## Fe5Al8 in I-43m, Sc_{Fe} (12-fold site), 1 in 10
DFT (r2SCAN) results
DOS within ~0.4 eV of EF: 0.448 states/eV per atom
spin polarization P close to the Fermi level: -22.57 %
total magnetic moment per cell: 17.07 Bohr magnetons
highest spin magnetic moment among all atomic sites: 2.527 Bohr magnetons

## TiTa2Nb5 in I4/mmm, Zr_{Ti}, 1 in 4
DFT (r2SCAN) results
DOS within ~0.4 eV of EF: 1.456 states/eV per atom

## Ti2CSb in R-3m, B_{C}, 1 in 7
LDA+SOC results
DOS within ~0.4 eV of EF: 0.816 states/eV per atom

## RuPd3Si3Ge in Pm
DFT (PBEsol) results
DOS within ~0.4 eV of EF: 0.288 states/eV per atom
alloy formation enthalpy from the Pm parent compounds RuPd3Ge4 and RuPd3Si4: 13.51 meV/atom

## Ta4Nb2C3 in P3m1
SCAN+rVV10 results
DOS within ~0.4 eV of EF: 0.288 states/eV per atom

## Ti5Si3 in I4/mcm, Sn_{Si} (10-fold site), 1 in 12
HSE12s results
DOS within ~0.4 eV of EF: 0.807 states/eV per atom

## Hf2Cr3Mn in R-3m, V_{Hf}^{0}, 24-atom cell
DFT (r2SCAN) results
DOS within ~0.4 eV of EF: 0.896 states/eV per atom

## Pt3TeSe4S in Cm
vdW-DF-C09 results
DOS within ~0.4 eV of EF: 0.237 states/eV per atom

## Sn7Ge3Si4 in P1, V_{Si}^{0} (site 1 of 4), 42-atom cell
DFT (PBEsol) results
remark: doubtful: a label or description may not fit the structure that was computed
DOS within ~0.4 eV of EF: 0.232 states/eV per atom

## Zr5Ir3 in P6_3/mcm, Ru_{Ir}, 1 in 12
DFT (r2SCAN) results
DOS within ~0.4 eV of EF: 0.816 states/eV per atom

## HfZrTi4N6 in P3m1, V_{N}^{0} (site 5 of 6), 48-atom cell
DFT (r2SCAN) results
DOS within ~0.4 eV of EF: 0.388 states/eV per atom

## Hf4Zr4MoW3Ir4 in P-43m
DFT-LDA results
DOS within ~0.4 eV of EF: 0.739 states/eV per atom
alloy formation enthalpy from the F-43m parent compounds HfZrMoIr and HfZrWIr: 0.220 meV/atom

## Ta4CrRh in P2/m
hybrid DFT (HSE06) results
DOS within ~0.4 eV of EF: 0.410 states/eV per atom

## 1T-HfTe2 in P-3m1
BEEF-vdW results
DOS within ~0.4 eV of EF: 0.256 states/eV per atom

## HfZrSn in P31m
r2SCAN+D3(BJ)+SOC results
DOS within ~0.4 eV of EF: 0.547 states/eV per atom

## Ti3Ir2In3 in P-62m
hybrid DFT (HSE06) results
DOS within ~0.4 eV of EF: 0.235 states/eV per atom